DFT results

formula & space group & system & method & remark & result \\
\hline
β-Ga2O3 & C2/m & S on O's site, charge +2, on the O site with 3 Ga at 1.84 to 1.94 Å, atom: Ga with 3 O at 1.80 to 1.84 Å and 1 S at 2.25 Å, 2.2 Å from the defect & HSE06 ΔSCF on r2SCAN geometries & such values missed their lab check, which had only other elements & Ga 2p core-level shift relative to the same site in the perfect crystal 0.93 eV; ΔE$_B$(Ga 2p) relative to the perfect-crystal Ga site average 0.98 eV \\
amorphous phase of InGaZnO$_4$ (3 K/ps quench) & - & Ga atom (neighbours O at 1.81, 1.93, 1.97, 1.98 and 2.00 Å; nearest metal Zn at 3.09 Å; 3.71 Å from the defect) at interstitial H (charge +1; as a hydroxyl; nearest metals Zn at 2.4 Å, Zn at 2.5 Å, In at 2.7 Å, Ga at 2.7 Å and Zn at 2.8 Å) & r2SCAN ΔSCF & not checked against measurements; a learned potential made the glass; includes a lasting rearrangement of the glass; without the cell's charged background, about 0.2 eV higher per unit of positive charge & Ga 2p chemical shift in binding energy, referenced to the average of all Ga sites in the defect-free film -0.57 eV \\
amorphous 1:3:2 indium-gallium-zinc oxide & - & Ga atom (neighbours O at 1.83, 1.83, 1.92 and 2.02 Å; nearest metal Zn at 2.89 Å; 2.49 Å from the defect) at an O vacancy (charge +2; the missing O was bonded to 1 In and 3 Ga; nearest metals Ga at 2.2 Å, In at 2.3 Å, Ga at 2.5 Å, Ga at 2.6 Å and Ga at 3.0 Å) & r2SCAN ΔSCF & not checked against measurements; a learned potential made the glass; without the cell's charged background, about 0.2 eV higher per unit of positive charge & Ga 2p chemical shift in binding energy, referenced to the average of all Ga sites in the defect-free film 0.55 eV \\
wurtzite GaN & P6$_3$mc & fluorine at the nitrogen position paired with fluorine at the nitrogen position, charge 0, atom: Ga with 1 F at 1.91 Å, 2 N at 1.95 Å and 1 Ga at 2.45 Å, 1.9 Å from the defect & PBEsol ΔSCF on r2SCAN geometries & such values missed their lab check, which had only other elements & Ga 2p core-level shift relative to the perfect crystal -0.22 eV \\